At the ensemble Monte Carlo (on r2SCAN's valleys corrected by HSE06) level, ZnGeAsP [Cc, monoclinic] (bands: hse06, direction: fastest, kelvin: 300, field: 100, length: 50) shows an electron mobility along the field by Monte Carlo of 1500 cm²/(V s).
At the HSE06, on the structure from r2SCANh, of the electrons alone, at long wavelengths level, Sc2(SeO3)2(SeO4) [P21/c, monoclinic] shows a refractive index in HSE06 of 1.754 and a birefringence in HSE06 of 0.150.
At the r2SCAN+rVV10 level, a (10-2)-oriented surface of Bi3SbS6 [P21/m, monoclinic] shows an ionization potential of 5.47 eV.
At the r2SCAN level, a (100)-oriented surface of AsHS2 [Pna21, orthorhombic] shows a surface energy of 0.06 J/m².
According to r2SCAN+rVV10, ordered In0.75Ga0.25P [I-42m, tetragonal] has a net magnetic moment of 0.00 μB per atom.
At the r2SCAN level, Pd8Te [I4/mmm] shows a density of 11.60 g/cm³, an energy above competing phases of 12 meV/atom, a cohesive energy of 4.02 eV/atom and a states at Fermi level of 0.99 per eV per atom.
According to r2SCAN0, aluminum arsenite [R-3, rhombohedral] has a computed band gap of 6.22 eV.
At the r2SCAN level, Nd2CoS [Cmcm, orthorhombic] (remark: 4f moments left out) shows a largest atomic moment of 1.61 μB, a magnetisation of 0.00 T, a size of the spin polarisation at Fermi level of 0.00 % and a lead of parallel spins over the best other order of -56 meV per magnetic atom.
According to r2SCAN, a (112)-oriented surface of Tc2Fe3Ga3 [Immm, orthorhombic] has a surface energy of 1.62 J/m².
At the r2SCAN level, a (021)-oriented surface of Cu2CdSnTe3Se [Cm, monoclinic] (remark: may be polar) shows a surface energy of 0.36 J/m².
According to HSEsol, Zn2GeS4 [I-42m, tetragonal] has an electronic permittivity of 5.28, a lowest optical vibration at Γ of 105 cm⁻¹ and a highest vibration at Γ, with the longitudinal shift of 429 cm⁻¹.
According to r2SCAN, of the electrons alone, at long wavelengths, n = 2 Ruddlesden–Popper Sr3Ti2O7 has a refractive index of 2.214 and a birefringence of 0.044.
According to r2SCAN, the (111) surface of Fe4AlGe [F-43m] has a surface energy of 1.37 J/m².
At the r2SCAN level, Mo5Mn [P4/mmm] shows a density of 9.70 g/cm³, an energy above competing phases of 71 meV/atom, a cohesive energy of 5.16 eV/atom and a states at Fermi level of 0.64 per eV per atom.
According to r2SCAN, Pr2Ni2Cd [P4/mbm, tetragonal] has a formation energy of -0.31 eV per atom.
At the r2SCAN level, Ba2Zn [I4/mmm, tetragonal] shows a resistivity at 300 K of a square wire 8 nm wide in r2SCAN, with any correction for spin-orbit coupling of 54.5 μΩ cm, a Drude lifetime of the electrons at 300 K in r2SCAN, with any correction for spin-orbit coupling of 8.6 fs, a phonon-limited resistivity at 77 K by Ziman's formula in r2SCAN, with any correction for spin-orbit coupling of 10.23 μΩ cm, a plasma energy in r2SCAN, with any correction for spin-orbit coupling of 3.55 eV, a rise of the phonon-limited resistivity with temperature at 300 K in r2SCAN, with any correction for spin-orbit coupling of 0.339 % per K and a ratio of the highest to the lowest resistivity by direction of 1.31.
According to r2SCAN+U, Mn5VO8 [C2/m, monoclinic] has a largest atomic moment of 4.23 μB, a magnetisation of 0.29 T and a lead of parallel spins over the best other order of -34 meV per magnetic atom.
At the PBEsol level, Sc5Rh [C2/m, monoclinic] shows a net magnetic moment of 0.00 μB per atom.
According to a photodiode's simulation (drift-diffusion, with HSE06's gap and AMSET on r2SCAN's bands), CaAl4O7 [C2/c] has a photodiode bandwidth of 2.10 GHz, a bandwidth-efficiency product of 1.99 GHz, a saturation current density of 323.8 A/cm² and a quantum efficiency at 193 nm of 95 %.
According to r2SCAN, In2TiO5 [Pnma] (no spin) has a formation energy of -2.40 eV per atom.
According to HSE06, orthorhombic LaYO3 [Pnma] has a computed least direct gap of 6.33 eV and a computed band gap with spin-orbit coupling of 6.31 eV.
At the r2SCAN level, perite (PbBiO2Cl) shows a density of 8.13 g/cm³, an energy above competing phases of -63 meV/atom and a cohesive energy of 3.85 eV/atom. Experimentally, it has a density of 8.24 g/cm³ (perite, X-ray cell).
At the HSE06 level, yttrium disulfide [P21/c, monoclinic] shows a computed least direct gap of 1.97 eV, a computed band gap with spin-orbit coupling of 1.11 eV, a density of 4.23 g/cm³ and an energy above competing phases of 34 meV/atom. In the lab, YS2 (phase not stated) shows a density of 4.25 g/cm³.
At the Boltzmann equation in r2SCAN, with Se's mass set to 179.7 level, calcium selenite [P21/c, monoclinic] (temperature: 300, mass of: Se, mass: 179.7) shows a mean lattice thermal conductivity at 300 K by the Boltzmann equation in r2SCAN, with one element's mass changed of 2.74 W/(m K), a lattice thermal conductivity in its best direction at 300 K by the Boltzmann equation in r2SCAN, with one element's mass changed of 3.19 W/(m K), a lattice thermal conductivity in its worst direction at 300 K by the Boltzmann equation in r2SCAN, with one element's mass changed of 1.97 W/(m K), a ratio of the best direction's lattice thermal conductivity to the worst's at 300 K by the Boltzmann equation in r2SCAN, with one element's mass changed of 1.62, a mean lattice thermal conductivity with one isotope of each element at 300 K by the Boltzmann equation in r2SCAN, with one element's mass changed of 2.77 W/(m K) and a mean width of the phonons, as a share of their frequency, at 300 K by the Boltzmann equation in r2SCAN, with one element's mass changed of 3.02 %.